{"compound": "Pd4PtCu3", "space_group": "Pmma", "method": "r2SCAN", "volume-normalised absorption cross-section of a small spherical particle in water over 400–700 nm [μm²/μm³]": 17, "volume-normalised absorption cross-section of a small spherical particle in water over 700–1350 nm [μm²/μm³]": 3.4}
{"compound": "Nb₃Ru", "space_group": "No. 225", "method": "r2SCAN", "volume-normalised absorption cross-section of a small spherical particle in water over 400–700 nm [μm²/μm³]": 9.4, "volume-normalised absorption cross-section of a small spherical particle in water over 700–1350 nm [μm²/μm³]": 2.4}
{"compound": "SrPd₂Sn₂", "space_group": "No. 11", "method": "r2SCAN", "volume-normalised absorption cross-section of a small spherical particle in water over 400–700 nm [μm²/μm³]": 37, "volume-normalised absorption cross-section of a small spherical particle in water over 700–1350 nm [μm²/μm³]": 4.1}
{"compound": "NdZn₁₁", "space_group": "No. 141", "method": "r2SCAN", "volume-normalised absorption cross-section of a small spherical particle in water over 400–700 nm [μm²/μm³]": 7.6, "volume-normalised absorption cross-section of a small spherical particle in water over 700–1350 nm [μm²/μm³]": 3.2}
{"compound": "Sc₂HfNbO", "space_group": "No. 123", "method": "r2SCAN", "volume-normalised absorption cross-section of a small spherical particle in water over 400–700 nm [μm²/μm³]": 16, "volume-normalised absorption cross-section of a small spherical particle in water over 700–1350 nm [μm²/μm³]": 5.8}
{"compound": "Zr₆MoPd", "space_group": "No. 139", "method": "r2SCAN", "volume-normalised absorption cross-section of a small spherical particle in water over 400–700 nm [μm²/μm³]": 13, "volume-normalised absorption cross-section of a small spherical particle in water over 700–1350 nm [μm²/μm³]": 4.4}
{"compound": "Hf₂ZrAgN", "space_group": "No. 123", "method": "r2SCAN", "volume-normalised absorption cross-section of a small spherical particle in water over 400–700 nm [μm²/μm³]": 13, "volume-normalised absorption cross-section of a small spherical particle in water over 700–1350 nm [μm²/μm³]": 5.2}
{"compound": "MgIr₅Zn₆", "space_group": "No. 71", "method": "r2SCAN", "volume-normalised absorption cross-section of a small spherical particle in water over 400–700 nm [μm²/μm³]": 18, "volume-normalised absorption cross-section of a small spherical particle in water over 700–1350 nm [μm²/μm³]": 4.9}
{"compound": "FeRh₂Zn", "space_group": "No. 123", "method": "r2SCAN", "volume-normalised absorption cross-section of a small spherical particle in water over 400–700 nm [μm²/μm³]": 11, "volume-normalised absorption cross-section of a small spherical particle in water over 700–1350 nm [μm²/μm³]": 3.5}
{"compound": "Mg8Ag2Sn", "space_group": "Imm2", "method": "r2SCAN", "volume-normalised absorption cross-section of a small spherical particle in water over 400–700 nm [μm²/μm³]": 9.7, "volume-normalised absorption cross-section of a small spherical particle in water over 700–1350 nm [μm²/μm³]": 2.9}
{"compound": "YAu₃", "space_group": "No. 223", "method": "r2SCAN", "volume-normalised absorption cross-section of a small spherical particle in water over 400–700 nm [μm²/μm³]": 15, "volume-normalised absorption cross-section of a small spherical particle in water over 700–1350 nm [μm²/μm³]": 5.4}
{"compound": "face-centered cubic Hf", "method": "r2SCAN", "volume-normalised absorption cross-section of a small spherical particle in water over 400–700 nm [μm²/μm³]": 20, "volume-normalised absorption cross-section of a small spherical particle in water over 700–1350 nm [μm²/μm³]": 5.2}
{"compound": "CaAg₂In₂", "space_group": "No. 12", "method": "r2SCAN", "volume-normalised absorption cross-section of a small spherical particle in water over 400–700 nm [μm²/μm³]": 19, "volume-normalised absorption cross-section of a small spherical particle in water over 700–1350 nm [μm²/μm³]": 5.3}
{"compound": "Mg7Au2", "space_group": "P-3m1", "method": "r2SCAN", "volume-normalised absorption cross-section of a small spherical particle in water over 400–700 nm [μm²/μm³]": 11, "volume-normalised absorption cross-section of a small spherical particle in water over 700–1350 nm [μm²/μm³]": 2.3}
{"compound": "Pd₂Pt₈Cu", "space_group": "No. 12", "method": "r2SCAN", "volume-normalised absorption cross-section of a small spherical particle in water over 400–700 nm [μm²/μm³]": 12, "volume-normalised absorption cross-section of a small spherical particle in water over 700–1350 nm [μm²/μm³]": 2.1}
{"compound": "LaHoPdTe₃", "space_group": "No. 11", "method": "r2SCAN+rVV10", "volume-normalised absorption cross-section of a small spherical particle in water over 400–700 nm [μm²/μm³]": 9.3, "volume-normalised absorption cross-section of a small spherical particle in water over 700–1350 nm [μm²/μm³]": 1.6}